DFT results

- α-Ge, H interstitial defect, at the measured lattice, charge 0, spin 1/2, about D3d symmetry, nucleus: Ge with 1 H at 1.68 Å and 3 Ge at 2.41 to 2.42 Å, with the most spin, mean of 2 alike: PBEsol on HSE06 geometries (remark: this charge is never the stable one; probably depends on the cell's size; the isotropic part lacks core polarization) isotropic hyperfine coupling A_iso of the ⁷³Ge nucleus -26.2 MHz, ⁷³Ge axial hyperfine parameter b (defined by A∥ = a + 2b) -3.03 MHz